{"compound": "amorphous SiO2 on amorphous InGaZnO4 (model 2)", "system": "In atom (bonded to 5 O at 2.04 to 2.44 Å and 1 F at 2.30 Å; bonded to the added F; 1.3 Å into the amorphous InGaZnO4 from the interface) at an O vacancy with added F (charge +1; 0.5 Å into the amorphous SiO2 from the interface) in a stack", "method": "HSE06 hybrid DFT", "remark": "one small model of the interface; includes a wider rearrangement of the stack", "q_IAO(In) in the ground state [e]": 1.30}
{"compound": "β-Si3N4(0001) with 6.0 NH2 and 6.0 NH per nm²", "system": "etch step (*N)2(*NH)SiF + HF(g) + H2O(g) → (*N)2SiF2···*NH2 + H2O(g) (HF adding across the Si-N back bond (to *NH), with H2O as the proton's relay; biaxially strained by -2%), 1.44 nm² cell", "method": "r²SCAN+rVV10", "zero-point contribution to the pre-reaction co-adsorption energy of the two molecules [eV]": 0.19}
{"compound": "hydroxylated α-Al2O3(0001), with 15.3 bridging OH per nm²", "system": "surface O atom (bonded to H and 2 Al, and to V of the adsorbate; donating 2 H bonds to O; level with the adsorbate-free surface's top heavy atom; one of 2 alike) beside the adsorbed product of the step O-H* + VOCl3 → O-VOCl2* + HCl, coverage 0.73 per nm²", "method": "r²SCAN on r²SCAN+rVV10 geometries", "remark": "the product may have lower forms", "atoms-in-molecules (AIM) charge on O in the ground state [e]": -1.50, "Bader charge of O with the core hole (hole charge included) [e]": -0.93, "spread of the O 1s initial-state shifts across like atoms (highest minus lowest) [eV]": 0.34}
{"compound": "MgZnO₂", "space_group": "Pmc2₁", "system": "interstitial nickel atom (Niᵢ), atomically ordered alloy", "method": "r2SCAN meta-GGA", "Bader charge on Ni for defect charge state q = +2 [e]": 1.14, "Bader charge on Ni for defect charge state q = +1 [e]": 0.56, "Bader charge on Ni for defect charge state q = 0 [e]": 0.19}
{"compound": "clean Sc₂O₃(111), bixbyite (D5_3) structure", "system": "ligand transfer O* + SOCl2 → O-SOCl* + Cl*, which hands Cl to a top Sc atom (originally bonded to 5 O), 1.67 nm² supercell", "method": "r²SCAN+rVV10", "Bader charge of the reacting Sc atom at the transition state [e]": 2.08, "Bader charge of the reacting O atom at the transition state [e]": -1.29, "Bader charge of the reacting S atom at the transition state [e]": 1.99, "Bader charge of the reacting Cl atom at the transition state [e]": -0.63}
{"compound": "amorphous oxide with a metal composition of In:Ga:Zn = 1:3:6", "system": "O atom (neighbours Zn at 1.97 Å (which has 4 O), Zn at 2.04 Å (4 O), In at 2.09 Å (5 O), In at 2.33 Å (6 O); 2.45 Å from the defect) at an O vacancy (charge 0; the missing O was bonded to 1 Ga and 3 Zn; nearest metals Ga at 1.4 Å, Zn at 1.7 Å, Zn at 1.8 Å, Zn at 2.5 Å and Zn at 3.5 Å)", "method": "r2SCAN meta-GGA", "remark": "such values missed their lab check; a learned potential made the glass", "¹⁷O C_Q [MHz]": -1.45, "asymmetry parameter of the nuclear quadrupole interaction": 0.68}
{"compound": "Ru₂Al₃", "space_group": "I4/mmm", "system": "vacancy-assisted scandium migration, substituting for Al, as a complex with a vacant Al site", "method": "optB86b-vdW on r²SCAN geometries", "remark": "not checked against measurements", "solute–vacancy binding energy (positive = attractive) [eV]": 0.05}
{"compound": "amorphous In-Ga mixed oxide with a molar In-to-Ga ratio of 3:1", "system": "Ga atom (bonded to 5 O; 2.48 Å from the defect) at interstitial H (charge +1; as a hydroxyl; nearest metals Ga at 2.5 Å, In at 2.6 Å, In at 2.9 Å, In at 3.0 Å and In at 3.1 Å)", "method": "LAK on r²SCAN geometries", "remark": "such values missed their lab check; a learned potential made the glass", "gallium-71 quadrupolar coupling C_Q [MHz]": 18.4}
{"compound": "cubic Y2O3", "space_group": "Ia-3", "system": "Ti on Y's site, on the Y site with 6 O neighbours at a mean 2.28 Å, net spin 1 μB at charge 0 and 2 μB at charge -1", "method": "r2SCAN meta-GGA", "remark": "the host also self-traps holes; such energies were too low in their lab check", "Eem for hole capture at q = -1 (vertical, if radiative) [eV]": 3.46}
{"compound": "aqueous cleavage of the Si-C bond of SiF₃-CH₂OH (a cluster model of a low-k film, as made or after a plasma) by OH⁻", "system": "associative alternative to the lowest reaction path identified, at 1 M etchant with 3 more explicit waters", "method": "ωB97M-V/C-PCM//B3LYP-D4", "remark": "this method missed its lab check", "activation free energy at 25 °C (largest rise from the reactants or any earlier minimum) [kJ mol⁻¹]": 139.2}
{"compound": "m-ZrO₂", "system": "scandium substitutional on zirconium (Sc(Zr)), charge +1, spin 1, about C1 symmetry, nucleus: Sc with 7 O at 2.10 to 2.22 Å, part of the defect, 2.16 Å from the atom with the most spin", "method": "HSE06 hybrid DFT", "remark": "a lower, rearranged state exists", "local spin population from Voronoi analysis [electrons]": -0.015, "s-orbital spin population in the atom's PAW sphere [electrons]": -0.002, "p-projected spin magnetization within the atom's PAW sphere [electrons]": -0.003, "atomic d spin population ρd (PAW sphere) [electrons]": -0.016}
{"compound": "monoclinic HfO₂", "space_group": "P2₁/c", "system": "niobium–silicon complex (Nb(Hf)–Si(Hf)), lowest formation energy configuration for each q", "method": "DD-r²SCAN", "remark": "not checked against measurements", "trace of the relaxation volume tensor for q = -1, EF at the VBM [Å3]": -3.0, "relaxation volume at charge -1, Fermi level at the bottom of the conduction band [Å3]": -4.3}